First-principles data

PET-OMat-S (machine-learned potential) predicts that Ca2Pb3Sb3 (P-4m2) has a formation energy from the elements of -0.4 eV per atom. DFT-PBE gives monoclinic IrTeSe (Cm, no. 8) a formation energy from the elements of -0.3 eV per atom. DFT-PBEsol predicts that hexagonal La2O3 has a formation energy from the elements of -3.5 eV per atom. In the lab, it shows a formation enthalpy of -428.7 kcal/mol (hexagonal, 298.15 K). DFT-PBEsol gives hexagonal Nb4VTaN6 (P-62m, no. 189) a formation energy from the elements of -1.4 eV per atom. DFT (LDA) predicts that hexagonal Zr3C2N (P6_322, no. 182) (remark: doubtful: it includes the strain energy of another functional's geometry) has a formation energy from the elements of -1.3 eV per atom. DFT-PBEsol gives monoclinic Al2NiCo (P2_1, no. 4) a formation energy from the elements of -0.5 eV per atom. DFT-PBEsol predicts that tetragonal NbVO4 (I4_1md, no. 109) has a formation energy from the elements of -2.6 eV per atom. DFT-PBE gives orthorhombic MoTaS4 (Pmmn, no. 59) (remark: doubtful: it includes the strain energy of another functional's geometry) a formation energy from the elements of -1.0 eV per atom. MACE-MPA-0 (machine-learned potential) predicts that orthorhombic NiP (Pbca, no. 61) has a formation energy from the elements of -0.4 eV per atom. vdW-DF-cx gives tetragonal SnPb4Se5 (I4/mmm, no. 139) (remark: doubtful: it includes the strain energy of another functional's geometry) a formation energy from the elements of -0.6 eV per atom. DFT-PBEsol gives orthorhombic Ir2MoNbSi2 (Pmc2_1, no. 26) a formation energy from the elements of -0.7 eV per atom. DFT (LDA) predicts that In2SeS (P21/m) (remark: doubtful: it includes the strain energy of another functional's geometry) has a formation energy from the elements of -0.5 eV per atom. PET-OMAD-S (machine-learned potential) gives B19 IrMo a formation energy from the elements of -0.3 eV per atom. DFT-PBE gives HfSiN2O (Cc) (remark: doubtful: it includes the strain energy of another functional's geometry) a formation energy from the elements of -1.9 eV per atom. PET-OMat-S (machine-learned potential) gives monoclinic Bi3LiNa2S6 (C2/m, no. 12) a formation energy from the elements of -0.7 eV per atom. PET-OMat-S (machine-learned potential) gives hexagonal Pt2Cu3La (P6/mmm, no. 191) a formation energy from the elements of -0.5 eV per atom. PET-MAD-S 1.6 (machine-learned potential) gives a sheet of TaWSe4 (C2/m) (1 layer) (remark: doubtful: it includes the strain energy of another functional's geometry) a formation energy from the elements of -0.8 eV per atom. DFT-PBEsol gives a freestanding sheet of Ga4In7AlTe2Se10 a formation energy from the elements of -0.5 eV per atom. DFT-PBE gives Co2PAs (Pmn21) (remark: doubtful: it includes the strain energy of another functional's geometry) a formation energy from the elements of -0.4 eV per atom. rev-vdW-DF2 predicts that orthorhombic Ti2CTeSe (Cmcm, no. 63) has a formation energy from the elements of -0.6 eV per atom. DFT-PBEsol gives elpasolite (AlNaK2F6) a formation energy from the elements of -3.2 eV per atom. DFT-r2SCAN gives hexagonal PdCo (P-6m2, no. 187) (remark: doubtful: it includes the strain energy of another functional's geometry) a formation energy from the elements of 0.1 eV per atom. PET-OMAD-S (machine-learned potential) predicts that CdSnP2 (R3m) has a formation energy from the elements of 0.0 eV per atom. Experiment gives CdSnP2 (I-42d) a formation enthalpy of -89.8 kJ/mol, or -0.233 eV/atom. DFT-PBEsol predicts that orthorhombic SnGeCSi5 (Amm2, no. 38) has a formation energy from the elements of 0.4 eV per atom.